| formula | symmetry | case | theory | remark | formation energy [eV] |
|---|---|---|---|---|---|
| Y4CNO2 | I4/mmm | neutral Y vacancy (V_Y) (next to 1 C, 1 N and 4 O), 32 atoms per supercell, pure elements as reference | rSCAN | doubtful: it includes the strain energy of another functional's geometry | 2.31 |
| U2N2S | P-3m1 | neutral U vacancy (V_U), 30 atoms per supercell, pure elements as reference | PET-OMat-S (machine-learned potential) | - | 3.98 |
| BaSr2Mn2Si4O14 | C2 | neutral Si vacancy (V_Si) (site 1 of 2), 46 atoms per supercell, pure elements as reference | GGA-PBEsol | - | 7.71 |
| HfZrPtSe6 | P3m1 | neutral Pt-on-Hf antisite, 36-atom cell, from the pure elements | optB88-vdW | doubtful: it includes the strain energy of another functional's geometry | 3.93 |
| Fe11Co2Pt2Ni | Pmm2 | neutral Ni-on-Pt antisite (Ni_Pt) (next to 2 Co, 10 Fe and 2 Ni), 32 atoms per supercell, pure elements as reference | r²SCAN | - | 0.59 |
| D019 Mg3Y | P63/mmc | neutral Mg interstitial, 24-atom cell, Mg-rich | GGA-PBEsol | - | 1.45 |
| Zn6S3Se2Te | Cm | neutral S vacancy (V_S) (site 1 of 3), 36 atoms per supercell, pure elements as reference | GGA-PBEsol | - | 3.62 |
| Ba7Al10 | R-3m | neutral Al vacancy (V_Al) (site 2 of 3), Ba-rich environment, 34 atoms per supercell | PET-OMAD-S (machine-learned potential) | - | 0.75 |
| WSiC2 | R3m | neutral W vacancy (V_W), 28 atoms per supercell, pure elements as reference | SevenNet-l3i5 (machine-learned potential) | - | 2.71 |
| Y2CuSe | P21/m | neutral Se vacancy (V_Se), 32 atoms per supercell, pure elements as reference | GGA-PBEsol | - | 4.21 |
| Sc2Ta3C4 | C2/m | neutral Sc vacancy, 27-atom cell, from the pure elements | AM05 | doubtful: it includes the strain energy of another functional's geometry | 5.25 |
| BeCdHgS3 | P3m1 | neutral Hg vacancy (V_Hg), 24 atoms per supercell, pure elements as reference | vdW-DF3-opt2 | doubtful | 1.72 |
| Sc2BiTe | R-3m | neutral Te vacancy (V_Te), 28 atoms per supercell, pure elements as reference | HSE | doubtful: it includes the strain energy of another functional's geometry | 3.86 |
| Y4PtSe2S | P2/m | neutral S vacancy (V_S), 32 atoms per supercell, pure elements as reference | PET-OMAD-S (machine-learned potential) | - | 4.46 |
| Hg2Zn5Se2Te5 | P1 | neutral interstitial Hg (Hg_i), 28 atoms per supercell, pure elements as reference | r²SCAN+D3(BJ)-ATM | - | 1.89 |
| ScPtZn | P31m | neutral C at an interstitial site (C_i), 27 atoms per supercell, pure elements as reference | rMS-RPBEl | doubtful: it includes the strain energy of another functional's geometry | 1.82 |